wurtzite GaN with Ca on 25% of the cation sites and Nb on 12.5% of the cation sites, stress-free, one quasi-random Ga30Ca12Nb6N48 cell, single domain / HSE (remark: not checked against measurements; functionals disagree widely) / piezoelectric stress constant e33: -0.12 C/m²
H_i in a-In-Ga-Mg-O (In:Ga:Mg = 1:1:1), mean over samples / DD-PBE0 + transition-state theory with r²SCAN prefactors (remark: a learned potential made the glass; the activation energy is too high, to judge by measurements on In-Ga-Zn oxides) / base-10 logarithm of the defect diffusivity in cm²/s at 100 °C in the +1 charge state: -20.1 / base-10 logarithm of the defect diffusivity in cm²/s at 200 °C in the +1 charge state: -16.0 / base-10 logarithm of the defect diffusivity in cm²/s at 300 °C in the +1 charge state: -13.4 / base-10 logarithm of the defect diffusivity in cm²/s at 400 °C in the +1 charge state: -11.5
bond-breaking step that turns adsorbed SiH$_{2}$ into adsorbed SiH plus hydrogen adatom on Co/Si-terminated CoSi$_{2}$(110) / r²SCAN+rVV10//rev-vdW-DF2 (remark: the same calculation in rev-vdW-DF2 missed its lab check; the saddle has no imaginary mode on a rigid slab; the top lies below the separated reactants or products) / energy barrier for the surface reaction from the adsorbed initial state: -0.05 eV
O at an interstitial site near the interface between (0001)-oriented 4H-SiC and its Al$_{2}$O$_{3}$ overlayer, 5.2 Å from interface 2 on the amorphous Al$_{2}$O$_{3}$ side, C face (000$\bar{1}$) of 4H-SiC, q = 0: 2 Al bonds, q = -2: 3 Al bonds / HSE (remark: one site in one model; the defect moves or rebonds away from this site) / net spin moment of the cell at charge 0: 0.00 μB / nearest-neighbor distance of the O atom, to Al, charge state 0: 1.754 angstrom / IAO-based partial atomic charge on O at total charge 0: -0.91 e
amorphous In-Ga oxide (In:Ga = 1:5), O atom (bonded to 1 In and 2 Ga; 2.18 Å from the defect) at an O vacancy (charge 0; the missing O was bonded to 4 Ga; nearest metals Ga at 1.9 Å, Ga at 1.9 Å, Ga at 2.4 Å, Ga at 2.8 Å and Ga at 3.1 Å) / HSE06 on r²SCAN geometries (remark: such values missed their lab check; a learned potential made the glass; includes a lasting rearrangement of the glass; the sign means little, as η is near 1) / ¹⁷O QCC (C_Q): 3.91 MHz
NTa in P$\bar{6}$2m, no. 189, vacancy-mediated migration of yttrium, on the Ta sublattice, in a pair with one Ta vacancy / r²SCAN (remark: this method missed its lab check; may not be converged with the cell's size) / Q at fixed vacancy concentration: 3.95 eV
a free-standing (001) film of 6 cation layers cut from monoclinic (P21/c) ZrO2, 2×1 cell, bare, doped with 1 Hf for Zr per 54 Å² cell, dopants in the second cation layer / one-shot HSE06 on r²SCAN+rVV10 orbitals and geometries (remark: not checked against measurements) / solution energy (taking up monoclinic HfO2 and giving off monoclinic ZrO2): -0.003 eV per Hf
a-GaZnO (Ga:Zn = 5:1), Ga atom (bonded to 5 O; 3.98 Å from the defect) at interstitial H (charge -1; as a hydroxyl; nearest metals Zn at 2.3 Å, Ga at 2.3 Å, Ga at 2.4 Å, Ga at 2.7 Å and Ga at 3.0 Å) / r²SCAN (remark: not checked against measurements; a learned potential made the glass; metals trap two of the electrons; includes a lasting rearrangement of the glass; without the cell's charged background, about 0.2 eV higher per unit of positive charge; with the core hole its sign may differ) / initial-state Ga 1s core-level binding energy shift relative to the Ga average in the defect-free film: -0.24 eV / Ga 1s binding energy shift without final-state effects, relative to the same atom in the absence of the defect: -0.08 eV